low quartz (SiO2), carbon atom occupying a silicon lattice site complexed with a fluorine atom occupying an oxygen lattice site, charge 0, C1 symmetry, local vibrational mode: the highest of 4, mainly a stretch of O-C; r²SCAN (remark: its lab check passed, but had no case like this); ¹²C→¹³C isotope shift of the harmonic frequency for the defect's C atom: -14.8 cm^-1; ¹⁶O → ¹⁸O isotope shift of the harmonic frequency for an O atom 1.35 Å from the defect C atom: -32.0 cm^-1
zinc-blende ZnS (space group F-43m), antisite sulfur on the zinc sublattice, charge -1, C1 symmetry, local vibrational mode: the only one, mainly a stretch of S-S; r²SCAN (remark: may depend on the cell's size and k-points); harmonic isotope shift for ³²S → ³⁴S at the S atom of the defect: -5.9 cm^-1; isotope shift of the harmonic wavenumber (³⁴S in place of ³²S at an S 2.09 Å from the defect's S): -6.7 cm-1
diamond cubic Si (space group Fd-3m), substitutional boron impurity complexed with manganese in an interstitial position, charge +1, C3v symmetry, local vibrational mode: the only one; r²SCAN; harmonic vibrational frequency shift on substituting ¹⁰B for the defect's ¹¹B: 28.2 cm^-1; isotopic shift Δν in the harmonic approximation (³⁰Si relative to ²⁸Si at a site 2.10 Å from the B of the defect): -1.8 cm^-1
C (space group Fd-3m), Si on C's site next to interstitial H, charge -1, C3v symmetry, local vibrational mode: the highest of 2, mainly a stretch of Si-H; r²SCAN; Δω_harm (H→D at the defect): -780.0 cm^-1; ν(H)/ν(D) (harmonic, H → D at the defect): 1.395
polar orthorhombic HfO2 (space group Pca2_1), fluorine atom occupying an oxygen lattice site complexed with hydrogen in an interstitial position, charge 0, at a 3-fold site of O, C1 symmetry, local vibrational mode: the 2nd highest of 3; r²SCAN; Δω_harm (H→D at the defect): -339.1 cm^-1; ν(H)/ν(D) (harmonic, H → D at the defect): 1.372
4H-SiC (space group P63mc), P on Si's site next to interstitial N, 4H polytype, charge 0, Cs symmetry, local vibrational mode: the 2nd highest of 3; r²SCAN (remark: may lie within the host's longitudinal optical band); harmonic ¹⁴N → ¹⁵N isotope shift for the defect N atom: -9.0 cm^-1; isotopic shift Δω in the harmonic approximation (¹³C relative to ¹²C at a site 1.42 Å from the N of the defect): -15.8 cm^-1
beta-Si3N4, carbon atom occupying a silicon lattice site, charge -2, C1 symmetry, local vibrational mode: the 2nd highest of 2 found about its light atoms, in a phonon gap; r²SCAN (remark: its lab check passed, but had no case like this; the defect has a further local mode, which wasn't calculated; may lie within the host's longitudinal optical band); ¹²C→¹³C isotope shift of the harmonic frequency for the defect's C atom: -7.4 cm^-1
corundum (Al2O3), carbon atom occupying an aluminum lattice site complexed with a fluorine atom occupying an oxygen lattice site, charge +2, C1 symmetry, local vibrational mode: the 2nd highest of 3; r²SCAN (remark: its lab check passed, but had no case like this); ¹²C→¹³C isotope shift of the harmonic frequency for the defect's C atom: -40.6 cm^-1
bixbyite Y2O3, silicon atom occupying an yttrium lattice site, charge +1, C2 symmetry, local vibrational mode: the 3rd highest of 4; r²SCAN (remark: its lab check passed, but had no case like this); ²⁸Si→³⁰Si isotope shift of the harmonic frequency for the defect's Si atom: -10.5 cm^-1
beta-Ga2O3, carbon atom occupying an oxygen lattice site complexed with a zirconium atom occupying a gallium lattice site, charge -1, at a 6-fold site of Ga and a 4-fold site of O, C1 symmetry, local vibrational mode: the only one, mainly a stretch of Ga-C; r²SCAN (remark: its lab check passed, but had no case like this); ¹²C→¹³C isotope shift of the harmonic frequency for the defect's C atom: -32.2 cm^-1
monoclinic ZrO2 (space group P2_1/c), hydrogen in an interstitial position complexed with hydrogen in an interstitial position, charge 0, C1 symmetry, local vibrational mode: the 2nd highest of 4, a rattling of H2 mixed with its rotation, which is far from harmonic; r²SCAN; isotope shift of the harmonic frequency on replacing both H atoms of the defect with D: -347.1 cm^-1; harmonic H/D frequency ratio with both H atoms of the defect replaced by D: 1.398
wurtzite GaN (space group P63mc), Li on Ga's site next to interstitial H, charge -1, C3v symmetry, local vibrational mode: the 5th highest of 6, 2-fold degenerate, in a phonon gap; r²SCAN (remark: its lab check passed, but had no case like this); Δω_harm (H→D at the defect): -7.9 cm^-1; ν(H)/ν(D) (harmonic, H → D at the defect): 1.020